Compound	Space group	System	Theory	Remark	Result
isolated Nb adatom at a close-packed step edge of Ag(100)	-	-	r2SCAN+rVV10	this method missed its lab check on barriers; the adatom is metastable, as it's lower once it enters or rearranges the surface	hop barrier on the terrace at the top of the step 0.601 eV; Ed for hopping along the lower side of the step edge 0.341 eV; E_hop for descent over the step (from the upper edge) 1.017 eV; additional step-edge barrier for hopping down, taken as descent saddle energy minus terrace saddle energy 0.465 eV; Ea for step descent by exchange (initial state at the upper step edge) 0.355 eV; step-edge (Ehrlich–Schwoebel) barrier for interlayer exchange, descent saddle minus terrace saddle -0.196 eV
Ge-Si bond breaking by H2O in the water-solvated Ge(SiH3)(OH)2-SiH3 cluster model of SiGe	-	direct mechanism in pure water, no adduct, 6 extra explicit H2O	r2SCAN-D4/SMD//B3LYP-D4	this method missed its lab check; in ωB97M-V/SMD it lies below a neighboring minimum, so is no barrier from that side	Gibbs free energy of TS2 (2 H transfers) relative to the separated reactants at 25 °C 120.5 kJ mol⁻¹
ZrN	Fm-3m	iron-for-nitrogen substitution (FeN), chemical potentials bounded by the elemental phases or spontaneous vacancy formation, competing compounds not considered	PBEsol on r2SCAN geometries	not checked against measurements	dissolution energy of Fe from bulk Fe (Zr-rich) 2.76 eV; dissolution energy of Fe from bulk Fe (N-rich) 5.73 eV
beta-Ga2O3	C2/m	K on Ga's site, on the Ga site with 4 O neighbours at a mean 1.84 Å, net spin 4 μB at charge +2 and 3 μB at charge +1, in a metastable form at charge +1	HISS	the same atoms are lower as another defect; the spin is unsure; this method missed its lab check	(+/2+) charge transition level above the VBM 0.89 eV; (+/2+) charge transition level below the CBM 4.50 eV
slab of hexagonal wurtzite Ga0.67Sc0.33N(0001) in contact on both sides with the (0001) surface of short-circuited rhenium electrodes	-	t = 8 cation layers, cation-ordered alloy (minority species in zigzag chains), Re (hcp) strained to lattice-match the film, monodomain state	RPBE on r2SCAN+rVV10 geometries	the same calculation in r2SCAN+rVV10 missed its lab check; an interface reacted; includes any change in the interface's bonding	electron barrier with polarization pointing away from the electrode minus that with it pointing toward the electrode -0.14 eV
added chlorine atom in amorphous Ta50C25N25	-	single cell, lowest-energy site, Ta neighbors at 2.49, 2.53 and 3.08 Å, no ZPE	DFT-r2SCAN	not checked against measurements; a site's energy may be too low, if the glass itself settled; a most stable site has a host atom moved to another place, and a lower one may have been missed; a learned potential made the glass	solution energy per atom at the most stable site relative to Cl2 gas -1.17 eV
atomic S on the Mo(100) surface	-	1.3 S atoms/nm², most stable site	rev-vdW-DF2	-	largest shift in a host atom's position 0.32 angstrom; host deformation energy 0.28 eV
GaN	-	lithium–calcium defect pair (LiGa–CaGa), charge -2, spin 1/2, about Cs symmetry, nucleus: N with 4 Ga at 1.93 to 1.97 Å, 2.91 Å from the atom with the most spin, mean of 2 alike	DFT-HSE06	-	nitrogen-14 hyperfine interaction tensor eigenvalue closest to zero 1.68 MHz; intermediate-magnitude principal value of the ¹⁴N hyperfine tensor 1.70 MHz; largest-magnitude principal component of the nitrogen-14 hyperfine interaction 7.03 MHz; core polarisation term of the ¹⁴N isotropic HFCC -1.62 MHz
reaction Co(iPr-amd)2* → Co(CH3CH(CH2)NC(CH3)NCH(CH3)CH3)(iPr-amd)* + H* on Co/Si-terminated CoSi(100) precovered with 0.6 iPr-amd per nm²	-	1.56 nm² cell, iPr-amd: N,N'-diisopropylacetamidinate	rev-vdW-DF2	this method missed its lab check on clean surfaces' barriers; the barrier may be far too high, as the path may not begin at the reactant's lowest pose	apparent activation barrier, referenced to the gas-phase reactant -1.49 eV
CaO	Fm-3m	shear plane (111), shear direction [11-2], remaining stresses zero	DFT-r2SCAN	past the first instability in r2SCAN	shear component of the Cauchy stress at an imposed shear strain of 42% 22.3 GPa; shear component of the Cauchy stress at an imposed shear strain of 45.5% 22.1 GPa; shear component of the Cauchy stress at an imposed shear strain of 49% 21.8 GPa; shear component of the Cauchy stress at an imposed shear strain of 52.5% 21.3 GPa
P on S's site in free-standing monolayer WS2 (2H) under 2% biaxial compression	-	-	r2SCAN+rVV10 + spin-orbit coupling	depends on the cell's size; a carrier spreads over the cell; such values missed their lab check	(−/0) charge transition level above the VBM 0.47 eV; (−/0) charge transition level below the CBM 1.29 eV; (0/-1) transition level referenced to vacuum -5.18 eV
amorphous In-Ga-Zn-O (In:Ga:Zn = 5:1:6)	-	O atom (bonded to 1 In and 3 Zn; to 2 In and 2 Zn without the defect; 2.36 Å from the defect) at an O vacancy holding one H (charge -1; as H on metal; the missing O was bonded to 4 Zn; nearest metals Zn at 1.8 Å, Zn at 1.9 Å, Zn at 2.1 Å, Zn at 2.1 Å and Ga at 3.5 Å)	LAK on r2SCAN geometries	such values missed their lab check; a learned potential made the glass; it may ionize in a larger cell; metals trap two of the electrons, and in HSE06 such forms are almost never as stable as charge +1	¹⁷O NMR quadrupolar coupling parameter C_Q 0.98 MHz